crystal	case	theory	remark	initial-state Ga 1s binding-energy shift (relative to its element's mean in the defect-free film) [eV]	initial-state Ga 1s binding-energy shift (relative to the same atom without the defect) [eV]
a-InGaZnO4 cooled at a rate of 3 × 10¹² K/s	Ga atom (bonded to 4 O; 2.99 Å from the defect) at an O vacancy holding one H (charge -1; as H on metal; the missing O was bonded to 2 In and 1 Zn; nearest metals In at 1.8 Å, In at 1.8 Å, Zn at 2.0 Å, Ga at 3.0 Å and Ga at 3.4 Å)	r2SCAN	not checked against measurements; a learned potential made the glass; metals trap two of the electrons, and in HSE06 such forms are almost never as stable as charge +1; without the cell's charged background, about 0.2 eV higher per unit of positive charge; with the core hole its sign may differ	0.58	0.37